We ran transition-state theory on optB88-vdW//r²SCAN+rVV10 (no better than guessing on published processes) on the initial uptake of tetrakis(dimethylamido)hafnium after the inhibitor benzaldehyde (100 Pa; a full layer wherever it stays) on clean Ru(0001) vs. amorphous HfO2 with 6.7 OH/nm² (P_prec = 10 Pa) (remark: r2SCAN+rVV10 missed its lab check on sticking probabilities; first steps on ideal surfaces, not a film's selectivity; one patch of a glass that a learned potential made; this approach missed its lab check on selectivity; uptake on Ru(0001) may be too high) and found that its log10[uptake rate on Ru(0001) / uptake rate on HfO2] at 150 °C is -1.6, its log10[uptake rate on Ru(0001) / uptake rate on HfO2] at 250 °C is -3.3 and its log10[uptake rate on Ru(0001) / uptake rate on HfO2] at 350 °C is -4.4.